[EAM (force field)] CuW2 (space group Fmmm) (remark: doubtful: it relaxed to a cell whose proportions differ from the given one's by over 8%): lowest Γ-point phonon frequency excluding acoustic modes (imaginary reported as negative) = 84.98 cm⁻¹
[GGA-PBEsol] ordered Mg0.6Cd0.4Se (space group I-4m2), same cell size and shape as Mg3Hg2Se5: lowest Γ-point phonon frequency excluding acoustic modes (imaginary reported as negative) = 38.92 cm⁻¹